DFT results

At the RPA@r²SCAN level, Nb3Rh (P4/mmm, tetragonal) shows a total-energy difference E − E_Pm-3n of 50.36 meV atom⁻¹.